Calculated properties

Calculations on a neutral silver-site vacancy in Ag4Au5 (I4/mmm, no. 139) (calculated in a cell of 27 atoms) with r²SCAN yield an average outward displacement of the defect's nearest neighbors of -0.041 angstrom and a largest atomic shift in the host crystal of 0.067 angstrom.
With r²SCAN, we obtain for a neutral Zr vacancy (site 4 of 4) in Zr5Ti3N8 (Cmm2) (32-atom cell) an average outward displacement of the defect's nearest neighbors of 0.071 angstrom and a largest atomic shift in the host crystal of 0.134 angstrom.
Calculations on a neutral Ca-on-Sr antisite in SrCaPt (F-43m) (48-atom cell) with r²SCAN yield an average outward displacement of the defect's nearest neighbors of -0.068 angstrom and a largest atomic shift in the host crystal of 0.068 angstrom.
With HSE06, we obtain for neutral antisite nitrogen on the carbon sublattice in NaHCN2 (Pbcm, no. 57) (calculated in a cell of 40 atoms) an average outward displacement of the defect's nearest neighbors of -0.080 angstrom and a largest atomic shift in the host crystal of 0.251 angstrom.
With r²SCAN, we obtain for neutral antisite manganese on the arsenic sublattice (next to 3 Mn and 6 Nb) in AsMnNb (P-62m, no. 189) (calculated in a cell of 27 atoms) (remark: not the ground state; doubtful) an average outward displacement of the defect's nearest neighbors of -0.021 angstrom and a largest atomic shift in the host crystal of 0.072 angstrom.
With r²SCAN, we obtain for a neutral oxygen-site vacancy (next to 2 Cu) in Ba3Cu2O9Ru (P-3m1, no. 164) (calculated in a cell of 30 atoms) an average outward displacement of the defect's nearest neighbors of 0.188 angstrom and a largest atomic shift in the host crystal of 0.211 angstrom.
Calculations on a neutral Hf vacancy in Sc2HfSiO7 (Cm) (44-atom cell) with HSE06 yield an average outward displacement of the defect's nearest neighbors of 0.166 angstrom and a largest atomic shift in the host crystal of 0.632 angstrom.
Calculations on a neutral Ir-on-Mg antisite (next to 3 Ir and 5 Rh) in Mg4IrRh3 (R-3m) (32-atom cell) with r²SCAN yield an average outward displacement of the defect's nearest neighbors of -0.048 angstrom and a largest atomic shift in the host crystal of 0.077 angstrom.